DFT results

Within r2SCAN, a (11-20)-oriented Hg2Zn2SeTe3 surface (space group P3m1) (10.9 Å thin film) is found to have a conduction band minimum below the vacuum level of 4.23 eV.
Within HSE06, a (010)-oriented MgBe2Se3 surface (space group Cc) (11.5 Å thin film) is found to have a mean nearest-neighbor separation of 2.250 Å, an extent of the slab's atomic coordinates along the surface normal of 9.857 Å and a minimum interatomic distance of 2.133 Å.
Within PET-OMat-S (machine-learned potential), a Sn dopant on a Ta site (Sn_Ta) in TiTa2 (space group I4/mmm) (sublattice concentration 1/18) is found to have an energy of substitution of -0.98 eV.
Within MACE-MPA-0 (machine-learned potential), CsRbNa2Cu2P2 (space group Pm) is found to have a polycrystalline shear modulus in the Voigt-Reuss-Hill approximation of 9.36 GPa, an E_VRH of 24.35 GPa, a highest phonon frequency at q = 0 for the cell used in the calculation of 342.6 cm-1, an enthalpy of mixing ΔH_mix from the P21/m end members CsNaCuP and RbNaCuP of 2.736 meV/atom, a Poisson's ratio νH in the Hill approximation of 0.301 and a polycrystalline longitudinal sound velocity of 3.130 km s⁻¹.
a (100)-oriented Ta8Pd surface (space group I4/mmm) (14.4 Å thin film) was studied in r2SCAN, where its electron work function equals 3.93 eV.
A Se dopant on a Cl site (Se_Cl) in Cs2AgAuCl2Br4 (space group I4/mmm) (sublattice concentration 1/8) was studied in HSE06, where its M_tot per cell equals 1 μ_B.
Within HSE06, a neutral La interstitial (La_i) in La3Ag3In (space group P-1) (28-atom cell, μi = μi(pure element)) (remark: doubtful: it includes the strain energy of another functional's geometry) is found to have an energy of formation of 0.86 eV.
A Ga dopant on a Si site (Ga_Si) (3-fold site) in ZrPtSi2 (space group Cmcm) (sublattice concentration 1/36) was studied in r2SCAN+D3(BJ)-ATM+SOC, where its electronic density of states near the Fermi level (within about 0.4 eV) equals 0.244 states/eV per atom.